strontium lead hydride Sr2PbH8 (space group C2/m, monoclinic), in the Sr2SnH8 lattice by r2SCAN meta-GGA -> computed bandgap 1.5 eV
copper zinc gallium selenide CuZnGaSe3 (space group Cm, monoclinic) by r2SCANh -> computed bandgap 0.3 eV
ruthenium molybdenum nitride RuMoN2 (space group R-3m, rhombohedral) by MACE-MPA-0 (machine-learned potential) (remark: without LO-TO splitting) -> highest Γ-point phonon frequency 338 cm⁻¹
hafnium sulfide Hf2S (space group P63/mmc, hexagonal), -0.8% uniaxial deformation along [1-100] by HSE06 hybrid DFT (remark: doubtful) -> near-Fermi-level density of states (DOS, window half-width ≈ 0.2 eV) 0.343 states/eV per atom
K-In compound K2In3 (space group I4/mmm, tetragonal) by HSE06 hybrid DFT -> computed minimum vertical band gap 0.717 eV
SrCo2SiGe (space group I4mm, tetragonal) by GGA-PBEsol -> crystal density 6.206 g/cm3, nearest-neighbor distance averaged over all atoms 2.436 angstrom, a 3.930 angstrom, lattice constant c 10.61 angstrom, average Co-site bond length (4 nearest neighbors) 2.281 angstrom
Al-Co-Ni compound Al2Co5Ni (space group I4/mmm, tetragonal), in the Fe2Co5Ni lattice by DFT-LDA -> net magnetic moment μ 0.3 μ_B/atom
C14H10N4O4 (space group P-1, triclinic) by HSE06+D3(BJ) -> computed minimum vertical band gap 4.260 eV
RbTlZn2Bi2 (space group P-3m1) by WC -> computed bandgap 0.0 eV
MgPdRuGe2 (space group I-4m2) by r2SCAN meta-GGA -> ΔHf -0.3 eV atom⁻¹
Zr3Mo2C2N3 (space group R3m), at 5 GPa by DFT-LDA -> near-Fermi-level density of states (DOS, window half-width ≈ 0.2 eV) 0.447 states/eV per atom
cobalt tin oxide CoSnO3 (space group R-3, rhombohedral), -3% strain along the [0001] axis, no transverse cell relaxation by HSE06 hybrid DFT -> net magnetic moment μ 0.6 μ_B/atom